Computed values

We ran DFT (r2SCAN) on CaPbO3 in Pnma (remark: no self-trapped carrier was found) and found that its electron self-trapping energy is 0.00 eV.

When N on O's site in Hf2O2SeS in P21 is calculated with r2SCAN, against HSE06's band edges, the acceptor transition level relative to the valence band maximum is 0.71 eV, the deepest defect level measured from the nearest band edge is 0.71 eV, the peak position of the acceptor luminescence band is 2.41 eV and the classical barrier for nonradiative carrier capture is 2.81 eV.

We ran r2SCAN+U on Be2NiAl2GeO8 in Pmc21, orthorhombic and found that its formation energy is -2.68 eV atom⁻¹.

When MoF3 in Pm-3m is calculated with r2SCAN+U+rVV10, the calculated direct band gap is 4.19 eV and the calculated Eg^SOC is 4.11 eV.

We ran DFT-PBEsol on K2Nb3Se6 in P63/mcm, hexagonal and found that its K0 is 50 GPa.

When TlBa7V16O40(SeO3)8 in Pm, monoclinic is calculated with DFT (r2SCAN), the net spin moment is 0.00 μ_B/atom.

When KMg2Be5P5 in P63/mmc is calculated with r2SCAN+rVV10, the ρ is 2.31 g cm⁻³, the energy relative to competing phases is 85 meV atom⁻¹ and the E_coh per atom is 3.71 eV atom⁻¹.

We ran DFT (r2SCAN) on the (101) surface plane of Sc5Ni3 in Pnma, orthorhombic and found that its r²SCAN adsorption energy E_ads of molecularly adsorbed CH4 is -0.21 eV.

We ran DFT (r2SCAN) on KTi3N4 in R-3m, rhombohedral and found that its formation energy is -1.53 eV atom⁻¹.

We ran DFT (r2SCAN) on delafossite LaCuO2 in R-3m, rhombohedral and found that its particle elongation (Gibbs–Wulff construction) is 1.53, its equilibrium crystal shape (ECS) flatness is 1, its surface area fraction of the dominant form on the equilibrium crystal shape is 88 %, its mean specific surface energy of the Wulff polyhedron is 0.64 J/m^2, its formation energy of a 5 nm nanoparticle is -2.391 eV atom⁻¹ and its sphericity of the equilibrium crystal shape is 0.83.

When NiInAlBr6 in P-1, triclinic is calculated with r2SCAN+U, the ρ is 3.76 g cm⁻³ and the energy relative to competing phases is 39 meV atom⁻¹.

We ran r2SCAN+rVV10 on ordered Mg0.5Hg0.5Ge0.5Si0.5As0.5P1.5 in P1, triclinic and found that its static dielectric constant for point-charge screening is 13.6.

When a neutral Ga-site vacancy in MgRh3Ga2 in P-3m1, trigonal (Ga-rich) is calculated with DFT (r2SCAN), the defect formation energy is 3.54 eV.

We ran DFT (r2SCAN) on YCuSeS in P3m1, trigonal and found that its r2SCAN high-frequency relative permittivity is 8.10.

When the (01-12) surface of LiPd2Al3 in P-3m1 (slab: large) is calculated with learned potential, on a structure that it relaxed and DFT didn't, the O adsorption energy from a machine-learned potential (geometry optimized with that potential, not DFT) is -2.76 eV.

When the (001) surface plane of orthorhombic Cu3Ge is calculated with the study of adsorption in HSE06 (starting from r2SCAN's structures), the H adsorption energy (HSE06) is -0.21 eV, the S adsorption energy (HSE06) is -0.54 eV and the difference in adsorption energies (H minus S) at the HSE06 level is 0.33 eV.

When NaSr4Ni6Cd in P-3m1, trigonal is calculated with r2SCAN+rVV10, the mean atomic volume is 25.7 Å3/atom.

When Ba6MgNi2W3O18 in I4/mmm, tetragonal is calculated with DFT (r2SCAN), the ρ is 7.57 g cm⁻³, the energy relative to competing phases is 0 meV atom⁻¹ and the E_coh per atom is 6.03 eV atom⁻¹.

We ran DFT (r2SCAN) on the (0001) surface of Sc7As3S6 in P-31m and found that its E_surf is 0.67 J/m^2.

When γ-brass Ag9In4 is calculated with DFT (r2SCAN), the formation energy is -0.06 eV atom⁻¹.

When MnRuGa2 in I4/mmm is calculated with DFT (r2SCAN), the modulus of rigidity is 74.7 GPa and the Young modulus is 193 GPa.

We ran DFT (r2SCAN) on CsTlGa2S4 in C2/c and found that its K0 is 23 GPa.

When LiTaO2 in P63/mmc, hexagonal is calculated with DFT (r2SCAN), the formation energy is -2.53 eV atom⁻¹.

We ran DFT (r2SCAN) on a neutral In-site vacancy in Sc2InS in R-3m, rhombohedral and found that its change in net spin moment caused by a single vacancy is 0.96 Bohr magnetons.